Calculated properties

C(CHC)CHCHCHCHCH ring adsorbed on Ru(10-15); rev-vdW-DF2 (remark: this method missed its lab check); formation energy w.r.t. CH4(g) + H2(g) 5.64 eV
adsorbed Ir atom on O-covered Ir(111) (O coverage 9.7 nm⁻²), surface cell area 1.03 nm²; rev-vdW-DF2 (remark: this method missed its lab check on clean surfaces; the layer rearranges into a higher form than its reference, and a lower one may exist; the search may have missed a lower arrangement of the layer); formation energy with respect to Ir(s) 1.09 eV; change in adsorption energy relative to the clean surface (positive = weaker binding) -0.74 eV
adsorbed CH3CHOH on Mo(110) with preadsorbed CH2CHCHCH2 at 1.8 per nm², surface cell area 1.12 nm²; optB88-vdW//rev-vdW-DF2 (remark: the same calculation in rev-vdW-DF2 missed its lab check on clean surfaces); ΔE_f (vs. CH4(g), H2O(g), H2(g)) 1.15 eV; change in adsorption energy relative to the clean surface (positive = weaker binding) 0.18 eV
PO adsorbed on Rh(111); rev-vdW-DF2 (remark: this method missed its lab check); ΔE_f (vs. H2O(g), PH3(g), H2(g)) -2.24 eV
F_O defect in melt-quenched amorphous InGaZnO4 (quench rate: 3 K/ps), mean over sites, E_F = E_CBM, vs. ½F2 and ½O2; r2SCAN meta-GGA (remark: a learned potential made the glass; not checked against measurements; some sites trap no further electrons; some of its traps are shallow in r2SCAN, and may ionise in a larger cell); E^f (q = -1) 0.84 eV